r²SCAN+U predicts that sarcopside-type Fe₃O₈P₂ has a largest phonon frequency in the Brillouin zone of 1139 cm⁻¹, a frequency of the highest longitudinal optical (LO) mode at the Γ point of 1138 cm⁻¹, a phonon band center of 456 cm⁻¹, a TD derived from the average phonon frequency of 874 K, a largest phonon band gap of 267 cm⁻¹ and an energy of zero-point lattice vibrations of 84.8 meV/atom.

r2SCAN meta-GGA predicts that monoclinic Cu₂S₅Sr₂Zr [#12] (remark: may be too low, without LO-TO splitting) has a largest phonon frequency in the Brillouin zone of 341 cm⁻¹.

r2SCAN meta-GGA gives monoclinic NaS₂Sb [#15] a largest phonon frequency in the Brillouin zone of 343 cm⁻¹, a frequency of the highest longitudinal optical (LO) mode at the Γ point of 342 cm⁻¹, a phonon band center of 164 cm⁻¹, a TD derived from the average phonon frequency of 315 K, a largest phonon band gap of 8 cm⁻¹ and an energy of zero-point lattice vibrations of 30.5 meV/atom.

r²SCAN+rVV10 predicts that TlAlS2 [C2/c] has a largest phonon frequency in the Brillouin zone of 509 cm⁻¹, a frequency of the highest longitudinal optical (LO) mode at the Γ point of 509 cm⁻¹, a phonon band center of 208 cm⁻¹, a TD derived from the average phonon frequency of 400 K, a largest phonon band gap of 85 cm⁻¹ and an energy of zero-point lattice vibrations of 38.8 meV/atom.

r2SCAN meta-GGA gives cubic Au₃Sb₄Y₃ [#220] a largest phonon frequency in the Brillouin zone of 174 cm⁻¹, a phonon band center of 110 cm⁻¹, a TD derived from the average phonon frequency of 211 K, a largest phonon band gap of 14 cm⁻¹, an energy of zero-point lattice vibrations of 20.5 meV/atom and a specific isochoric heat capacity cv at T = 298 K of 0.181 J g⁻¹ K⁻¹.

r2SCAN meta-GGA predicts that monoclinic HoNbO₆Sr₂ [#14] has a largest phonon frequency in the Brillouin zone of 788 cm⁻¹, a phonon band center of 297 cm⁻¹, a TD derived from the average phonon frequency of 569 K, a largest phonon band gap of 142 cm⁻¹, an energy of zero-point lattice vibrations of 55.2 meV/atom and a specific isochoric heat capacity cv at T = 298 K of 0.387 J g⁻¹ K⁻¹.

r²SCAN+U predicts that monoclinic CaCoLaNbO₆ [#7] has a largest phonon frequency in the Brillouin zone of 748 cm⁻¹, a phonon band center of 317 cm⁻¹, a TD derived from the average phonon frequency of 607 K, a largest phonon band gap of 85 cm⁻¹, an energy of zero-point lattice vibrations of 58.9 meV/atom and a specific isochoric heat capacity cv at T = 298 K of 0.471 J g⁻¹ K⁻¹.

r²SCAN+rVV10 predicts that orthorhombic Hg₂MgTe₃ [#36] has a largest phonon frequency in the Brillouin zone of 262 cm⁻¹, a frequency of the highest longitudinal optical (LO) mode at the Γ point of 262 cm⁻¹, a phonon band center of 109 cm⁻¹, a TD derived from the average phonon frequency of 209 K, a largest phonon band gap of 103 cm⁻¹ and an energy of zero-point lattice vibrations of 20.2 meV/atom.

r2SCAN meta-GGA gives monoclinic Ba₃IrLiO₆ [#15] a largest phonon frequency in the Brillouin zone of 661 cm⁻¹, a phonon band center of 270 cm⁻¹, a TD derived from the average phonon frequency of 518 K, a largest phonon band gap of 55 cm⁻¹, an energy of zero-point lattice vibrations of 50.2 meV/atom and a specific isochoric heat capacity cv at T = 298 K of 0.328 J g⁻¹ K⁻¹.

r²SCAN+rVV10 gives hexagonal Ag₂Al₂Bi₂Cl₈S₃ [#190] a largest phonon frequency in the Brillouin zone of 564 cm⁻¹, a phonon band center of 181 cm⁻¹, a TD derived from the average phonon frequency of 348 K, a largest phonon band gap of 107 cm⁻¹, an energy of zero-point lattice vibrations of 33.7 meV/atom and a specific isochoric heat capacity cv at T = 298 K of 0.362 J g⁻¹ K⁻¹.

r2SCAN meta-GGA gives monoclinic B₂CaF₈ [#15] a largest phonon frequency in the Brillouin zone of 1176 cm⁻¹ and a frequency of the highest longitudinal optical (LO) mode at the Γ point of 1176 cm⁻¹.

r2SCAN meta-GGA gives hexagonal B₂K₃O₁₂Ta₃ [#189] a largest phonon frequency in the Brillouin zone of 1417 cm⁻¹, a frequency of the highest longitudinal optical (LO) mode at the Γ point of 1417 cm⁻¹, a phonon band center of 408 cm⁻¹, a TD derived from the average phonon frequency of 784 K, a largest phonon band gap of 154 cm⁻¹ and an energy of zero-point lattice vibrations of 76.0 meV/atom.

r²SCAN+U gives monoclinic CrSO₄·3H₂O [#9] a largest phonon frequency in the Brillouin zone of 3607 cm⁻¹, a frequency of the highest longitudinal optical (LO) mode at the Γ point of 3607 cm⁻¹, a phonon band center of 951 cm⁻¹, a TD derived from the average phonon frequency of 1825 K, a largest phonon band gap of 1458 cm⁻¹ and an energy of zero-point lattice vibrations of 176.9 meV/atom.

r2SCAN meta-GGA gives monoclinic As₃SbSi₂Zn₂ [#5] a largest phonon frequency in the Brillouin zone of 407 cm⁻¹, a frequency of the highest longitudinal optical (LO) mode at the Γ point of 392 cm⁻¹, a phonon band center of 204 cm⁻¹, a TD derived from the average phonon frequency of 391 K, a largest phonon band gap of 110 cm⁻¹ and an energy of zero-point lattice vibrations of 37.9 meV/atom.

r2SCAN meta-GGA gives tetragonal BaGe₃Mg₄ [#123] (remark: may be too low, without LO-TO splitting) a largest phonon frequency in the Brillouin zone of 311 cm⁻¹.

r²SCAN+rVV10 gives tetragonal CdKSb [#129] (remark: may be too low, without LO-TO splitting) a largest phonon frequency in the Brillouin zone of 157 cm⁻¹.

r2SCAN meta-GGA predicts that tetragonal AlBeClNa₄O₁₂Si₄ [#82] has a largest phonon frequency in the Brillouin zone of 1157 cm⁻¹, a phonon band center of 465 cm⁻¹, a TD derived from the average phonon frequency of 892 K, a largest phonon band gap of 138 cm⁻¹, an energy of zero-point lattice vibrations of 86.4 meV/atom and a specific isochoric heat capacity cv at T = 298 K of 0.824 J g⁻¹ K⁻¹.

r2SCAN meta-GGA predicts that LT-Mo₂O₈Zr has a largest phonon frequency in the Brillouin zone of 1020 cm⁻¹, a frequency of the highest longitudinal optical (LO) mode at the Γ point of 1017 cm⁻¹, a phonon band center of 381 cm⁻¹, a TD derived from the average phonon frequency of 731 K, a largest phonon band gap of 305 cm⁻¹ and an energy of zero-point lattice vibrations of 70.8 meV/atom.

r2SCAN meta-GGA gives rhombohedral B₂BiO₆Sc [#148] a largest phonon frequency in the Brillouin zone of 1354 cm⁻¹, a frequency of the highest longitudinal optical (LO) mode at the Γ point of 1354 cm⁻¹, a phonon band center of 497 cm⁻¹, a TD derived from the average phonon frequency of 953 K, a largest phonon band gap of 262 cm⁻¹ and an energy of zero-point lattice vibrations of 92.4 meV/atom.

r²SCAN+rVV10 predicts that monoclinic O₄PSn₂ [#5] (remark: has imaginary modes; may be too low, without LO-TO splitting) has a largest phonon frequency in the Brillouin zone of 1028 cm⁻¹.

r²SCAN+rVV10 predicts that triclinic Cl₂NbSe₂ [#2] has a largest phonon frequency in the Brillouin zone of 356 cm⁻¹, a frequency of the highest longitudinal optical (LO) mode at the Γ point of 355 cm⁻¹, a phonon band center of 190 cm⁻¹, a TD derived from the average phonon frequency of 365 K, a largest phonon band gap of 46 cm⁻¹ and an energy of zero-point lattice vibrations of 35.4 meV/atom.

r²SCAN+rVV10 gives monoclinic Bi₃LaS₆ [#11] a largest phonon frequency in the Brillouin zone of 306 cm⁻¹, a frequency of the highest longitudinal optical (LO) mode at the Γ point of 305 cm⁻¹, a phonon band center of 157 cm⁻¹, a TD derived from the average phonon frequency of 302 K, a largest phonon band gap of 0 cm⁻¹ and an energy of zero-point lattice vibrations of 29.3 meV/atom.

r²SCAN+U gives orthorhombic MgNiO₄Sn [#74] a largest phonon frequency in the Brillouin zone of 687 cm⁻¹, a frequency of the highest longitudinal optical (LO) mode at the Γ point of 687 cm⁻¹, a phonon band center of 372 cm⁻¹, a TD derived from the average phonon frequency of 714 K, a largest phonon band gap of 0 cm⁻¹ and an energy of zero-point lattice vibrations of 69.2 meV/atom.

r2SCAN meta-GGA predicts that alpha-LaS₂ [#14] has a largest phonon frequency in the Brillouin zone of 421 cm⁻¹, a phonon band center of 186 cm⁻¹, a TD derived from the average phonon frequency of 356 K, a largest phonon band gap of 107 cm⁻¹, an energy of zero-point lattice vibrations of 34.5 meV/atom and a specific isochoric heat capacity cv at T = 298 K of 0.341 J g⁻¹ K⁻¹.